Calculated properties

| compound | system | theory | remark | log₁₀ of the forward rate constant k_f (s⁻¹) at 200 °C | log₁₀ of the forward rate constant k_f (s⁻¹) at 300 °C | log₁₀ of the forward rate constant k_f (s⁻¹) at 400 °C |
|---|---|---|---|---|---|---|
| the reaction TaF5* → TaF4* + F* on Al-terminated Al3Ta(110) precovered with 17.2 Al per nm² | 1.4 nm² cell | harmonic transition-state theory on RPBE//rev-vdW-DF2 | may be too fast, as any rise to the separated fragments isn't counted; the reactant is unbound in this method, so this means little | 7.6 | 8.4 | 9.0 |